Calculated properties

monoclinic IGZO (InGaZnO4) (space group P2/m), substitutional N on the O site adjacent to a vacancy on the O sublattice, Ga and Zn ordered in rows, charge 0, spin 1/2, on the O site with 2 Ga and 2 Zn at a mean 1.99 Å and the O site with 2 Ga and 2 Zn at a mean 2.03 Å, about C1 symmetry, nucleus: O with 2 Ga at 1.88 to 2.07 Å and 2 Zn at 2.02 to 2.04 Å, 2.07 Å from the atom with the most spin; hybrid DFT (HSE06) (remark: this charge is never the stable one); principal component of A(¹⁷O) with the smallest absolute value -51.9 MHz; intermediate-magnitude principal value of the ¹⁷O hyperfine tensor -52.0 MHz; ¹⁷O principal hyperfine coupling constant (largest in magnitude) -79.5 MHz; A_iso^core(¹⁷O) 6.63 MHz
bare Mo(110), reaction Hf(NEtMe)4 → Hf(NEtMe)3* + NEtMe* (Hf(NEtMe)4 = tetrakis(ethylmethylamido)hafnium), 1.12 nm² cell; r2SCAN+rVV10 (remark: an unconfirmed saddle; crowded by its periodic images); dTS(Hf–N) of the bond cleaved in the reaction 2.81 Å; lower bound on ν_imag of the transition state 24 cm-1